DFT results

- Fe adatom defect in free-standing monolayer WSe2 (2H phase): dielectric-dependent range-separated hybrid r2SCAN (remark: a charge is only barely stable) upper end of the range of stable charges 1 e, most negative stable charge state -1 e
- A-type La2O3, Sr incorporated on the La sublattice: r2SCAN with HSE06 band edges (remark: this method missed its lab check) q_max (stable charge states) 1 e, lowest stable charge state -1 e